| Crystal | Space group | Case | Functional | Remark | Result |
|---|---|---|---|---|---|
| MgO (magnesium oxide) | Fm-3m | Be at the Mg position, neutral charge state, relaxed off-site Be configuration | PBEsol (partly with r²SCAN force constants) + T-matrix and Boltzmann transport | the same calculation in r2SCAN missed its lab check | lattice heat conductivity for 1 × 10¹⁷ defects per cubic centimetre at 300 K 54.2 W/(m K); κ<sub>lat</sub>(300 K) at a defect concentration of 1×10¹⁸ cm⁻³ 54.1 W/(m K); phononic thermal conductivity at 300 K with 1 × 10¹⁹ defects per cubic centimetre 52.6 W/(m K); κ<sub>L</sub> at 300 K with 1 × 10²⁰ defects/cm³ 43.3 W/(m K); κ<sub>lat</sub>(300 K) at a defect concentration of 1×10²¹ cm⁻³ 23.8 W/(m K) |
| alpha-quartz SiO<sub>2</sub> | - | Te at the O position, M<sub>tot</sub> = 2 μ_B at q = +2, M<sub>tot</sub> = 1 μ_B at q = +1, metastable state at q = +1 | DFT (r2SCAN) | such values missed their lab check | Franck–Condon relaxation energy in charge state +1 after a vertical transition from charge state +2 1.55 eV |
| an O vacancy near the interface of SiO2 on Si0.5Ge0.5(001) strained to Si | - | 0.7 Å into the amorphous SiO2 from interface 2, at a site bonded to 2 Si, Fermi level at the VBM of Si0.5Ge0.5, against O2 molecules | DFT (r2SCAN) | one site in one model; not checked against measurements | E<sub>form</sub>(q = +2) 8.60 eV; E<sub>form</sub>(q = +1) 7.98 eV; E<sub>form</sub>(q = 0) 5.72 eV |
| Cl vacancy (V_Cl) in an unsupported BiOCl monolayer | - | - | r²SCAN+rVV10 + spin-orbit coupling | such values missed their lab check | transition level ε(-1/-2) measured from the VBM 3.30 eV; transition level ε(-1/-2) measured down from the CBM -0.46 eV; vacuum-referenced (-1/-2) charge transition level -4.43 eV; transition level ε(+1/-1) measured from the VBM 2.67 eV; transition level ε(+1/-1) measured down from the CBM 0.17 eV; vacuum-referenced (+1/-1) charge transition level -5.06 eV |
| melt-quenched amorphous InGaZnO<sub>4</sub> (quench rate 3 K/ps) | - | O atom (bonded to 2 Ga and 1 Zn; 2.88 Å from the defect) at interstitial H (charge +1; as a hydroxyl; nearest metals Ga at 2.3 Å, Ga at 2.7 Å, In at 2.8 Å, Zn at 2.9 Å and In at 3.0 Å) | HSE06 on r²SCAN geometries | such values missed their lab check; a learned potential made the glass; includes a lasting rearrangement of the glass; the sign means little, as η is near 1 | NQCC C_Q for ¹⁷O 6.19 MHz |
| gaseous MoCl2(CO)⁺ | - | cation of: carbonyldichloromolybdenum | ωB97M-V//ωB97X-D3(BJ) | - | ground-state multiplicity 4 |
| gaseous SnCl2(NEtMe) | - | name: dichloro(ethylmethylamido)tin | ωB97X-D3(BJ) | - | maximum Hirshfeld spin population on a single Cl atom 0.03; ethylmethylamido Hirshfeld spin population 0.96 |
| polar orthorhombic (Pca21) Hf0.5Zr0.5O2 with La on 3.12% of the cation sites, Al on 3.12% of the cation sites and compensating vacancies on 1.56% of the O sites | - | stress-free, one quasi-random Hf15Zr15LaAlO63 cell, single domain, axis 1 the long one and 3 along the polarization as counted from fluorite | r²SCAN+rVV10 | not checked against measurements | C<sub>11</sub> 364 GPa; C<sub>22</sub> 355 GPa; C<sub>33</sub> 347 GPa; C<sub>23</sub> 111 GPa; C<sub>13</sub> 102 GPa; C<sub>12</sub> 138 GPa |
| 4H-SiC | P6<sub>3</sub>mc | Cu at the C position, 4H, C(k) site, q = +3, off-center Cu, no phonon-carrier scattering, n<sub>def</sub> = 1×10²⁰ cm⁻³, BTE-RTA at 300 K | PBEsol (partly with r²SCAN force constants) + T-matrix and Boltzmann transport | the same calculation in r2SCAN missed its lab check on dopants that give free carriers; the defect's scattering is probably a little low; may not be converged in the phonon mesh; from a small supercell, whose images affect the defect strongly | phonon frequency f_50 at 50% of the accumulated κ<sub>ph</sub> 2.5 THz; Λ<sub>ph</sub> at 50% cumulative κ<sub>ph</sub> 360 nm |
| an isolated pair of neutral Br and Bi atoms | - | lowest electronic state found, relative to the separate atoms | scalar-relativistic PBE0 | not checked against measurements | interatomic potential at 0.35 Å 9933.4 eV; interatomic potential at 0.4 Å 6869.0 eV; interatomic potential at 0.45 Å 4841.4 eV; interatomic potential at 0.5 Å 3455.7 eV; interatomic potential at 0.6 Å 1878.4 eV; interatomic potential at 0.7 Å 1102.2 eV |
| ferroelectric Pca2_1 Hf<sub>0.5</sub>Zr<sub>0.5</sub>O<sub>2</sub>(001) film sandwiched between W(110) electrodes under short-circuit conditions | - | 10 cation planes thick, ordered alloy, bcc W strained to fit the film, abrupt single-domain model, polarization counted from cubic fluorite, at the interface that the polarization points away from | r²SCAN+rVV10 | not checked against measurements | areal density of O(film)–W(electrode) contacts 18.9 per nm²; closest O(film)···W(electrode) contact 2.06 Å; mean contact distance between the film's oxygen and the electrode's tungsten atoms 2.17 Å; areal density of Zr(film)–W(electrode) contacts 13.9 per nm²; closest Zr(film)···W(electrode) contact 2.94 Å; mean contact distance between the film's zirconium and the electrode's tungsten atoms 3.41 Å |
| atomic Zn adsorbed on Cu(111) | - | - | rev-vdW-DF2 | - | d(Zn_ads–Cu_surf), shortest 2.47 Å |